PBE+D3(BJ) run on corundum-type In₂O₃(0001) surface in R-3c, 9.8 Å thick film (remark: doubtful: it includes the strain energy of another functional's geometry) finished: surface energy = 1.38 J/m2
DFT-PBE run on AlSc₃N₄(11-20) surface in R-3m, 6.3 Å thick film finished: surface energy = 2.33 J/m2
PET-OMat-S (machine-learned potential) run on chalcopyrite SnZnP₂(110) surface in I-42d, 7.9 Å thick film finished: surface energy = 0.68 J/m2
DFT-r2SCAN run on HfSiC₂(11-20) surface in R3m, 6.6 Å thick film finished: surface energy = 1.69 J/m2
SCAN run on zinc-blende GaSb(110) surface, 6.5 Å thick film (remark: doubtful: it includes the strain energy of another functional's geometry) finished: surface energy = 0.61 J/m2
DFT-r2SCAN run on Si₅C₂Ge₃(100) surface in I-4m2, 7.1 Å thick film (remark: doubtful: it includes the strain energy of another functional's geometry) finished: surface energy = 1.12 J/m2
DFT-PBE run on PdHfSi(001) surface in Pnma, 3.8 Å thick film (remark: doubtful: it includes the strain energy of another functional's geometry) finished: surface energy = 2.16 J/m2
PET-OMat-S+D3(BJ) (machine-learned potential) run on NbGaO₄(010) surface in Cmmm, 13.4 Å thick film finished: surface energy = 0.52 J/m2
DFT-r2SCAN run on Zr₂HfN₃(001) surface in I4/mmm, 13.8 Å thick film (remark: doubtful: it includes the strain energy of another functional's geometry) finished: surface energy = 1.70 J/m2
DFT-PBE run on MgZnO2 in Pmn21, (100) surface, 9.9 Å film finished: surface energy = 1.10 J/m2
DFT-PBE run on zinc-blende AlP in F-43m, (110) surface, 7.7 Å film (remark: doubtful: it includes the strain energy of another functional's geometry) finished: surface energy = 0.92 J/m2
DFT (LDA) run on Mo₃KTe₃(0001) surface in P6₃/m, 11.4 Å thick film (remark: doubtful: it includes the strain energy of another functional's geometry) finished: surface energy = 0.93 J/m2
PET-OMat-S (machine-learned potential) run on Ta₂Si(101) surface in I4/mcm, 5.9 Å thick film finished: surface energy = 2.52 J/m2
DFT (LDA) run on WCoP(010) surface in Pnma, 5.6 Å thick film (remark: doubtful: it includes the strain energy of another functional's geometry) finished: surface energy = 2.92 J/m2
DFT-r2SCAN run on HgCdS₂(100) surface in Pmn2₁, 6.3 Å thick film finished: surface energy = 0.33 J/m2
DFT (LDA) run on SnS(010) surface in Pnma, 6.0 Å thick film finished: surface energy = 0.60 J/m2